Calculated properties

1. Ca2PtAu (Fm-3m): vdW-DF-cx density of states within about 0.4 eV of the Fermi level 0.457 states/eV per atom
2. tetragonal Cu2GaGeLa (I4mm), tin replacing gallium, site fraction 1/5: DFT (LDA) density of states within about 0.4 eV of the Fermi level 0.360 states/eV per atom
3. tetragonal ordered Hf0.5Zr0.5ZnGa2 (I4/mmm): DFT (PBEsol) density of states within about 0.4 eV of the Fermi level 0.262 states/eV per atom, shear modulus (Hill average) 73.87 GPa, Young's modulus (Hill average) 183.1 GPa, highest zone-centre vibration of the computed cell 260.8 cm⁻¹, energy of mixing from ZrZnGa2 and HfZnGa2 in the P4/mmm structure 0.020 meV/atom, Poisson's ratio (Hill average) 0.239
4. tetragonal As2MgPd7Te2 (I4/mmm), selenium replacing tellurium, site fraction 1/4: N12 density of states within about 0.4 eV of the Fermi level 0.420 states/eV per atom
5. hexagonal ordered Hf0.5Zr0.5N (P-6m2), tantalum replacing hafnium, 12.5% Ta doping: DFT (PBEsol) density of states within about 0.4 eV of the Fermi level 0.260 states/eV per atom
6. cubic AuH3Ti3 (Pm-3n), bismuth replacing titanium, site fraction 1/12: r2SCAN+D3(BJ)-ATM density of states within about 0.4 eV of the Fermi level 0.540 states/eV per atom
7. Cu14ZnSn (Amm2), neutral Cu vacancy (site 5 of 7), 48-atom cell: BEEF-vdW density of states within about 0.4 eV of the Fermi level 0.300 states/eV per atom
8. Ta4WC2N3 (P3m1), neutral N vacancy (site 3 of 3), 40-atom cell: hybrid DFT (HSE06) density of states within about 0.4 eV of the Fermi level 0.265 states/eV per atom
9. cubic InNbTi2 (Fm-3m), zinc replacing indium, site fraction 1/8: hybrid DFT (HSE06) density of states within about 0.4 eV of the Fermi level 0.732 states/eV per atom
10. tetragonal ordered Hf4.5Ti0.5In (P4/mmm): hybrid DFT (HSE06) density of states within about 0.4 eV of the Fermi level 0.800 states/eV per atom
11. tetragonal Ga2Mn (P4/mmm): TASK density of states within about 0.4 eV of the Fermi level 0.423 states/eV per atom, spin polarisation near the Fermi level -17.76 %, largest spin moment on one atom 3.280 μB
12. Cu3Au-type Pt3Sn, cadmium replacing platinum, site fraction 1/24: DFT (r2SCAN) density of states within about 0.4 eV of the Fermi level 0.295 states/eV per atom
13. rhombohedral AuMg4Sn (R-3m), neutral oxygen interstitial, 24 atoms/cell: DFT (LDA) density of states within about 0.4 eV of the Fermi level 0.383 states/eV per atom
14. Zr2TiRuN4 (P21/m): optB88-vdW density of states within about 0.4 eV of the Fermi level 0.276 states/eV per atom
15. rhombohedral N5Ti2VZr2 (R3m), oxygen replacing nitrogen (next to 3 V and 3 Zr), site fraction 1/20: DFT (PBEsol) density of states within about 0.4 eV of the Fermi level 0.430 states/eV per atom
16. alpha-diplatinum silicide: hybrid DFT (HSE06) density of states within about 0.4 eV of the Fermi level 0.214 states/eV per atom